Within PBEsol0, Ba incorporated on the Y sublattice (Ba_Y) in orthorhombic lanthanum yttrium oxide (doped with 25% barium) is found to have a theoretical largest energy gap near the Fermi level of 3.121 eV, a theoretical energy gap between occupied and unoccupied states of 3.011 eV, a total spin moment per cell of 1 μ_B and a max. atomic spin moment ms of 0.477 μ_B.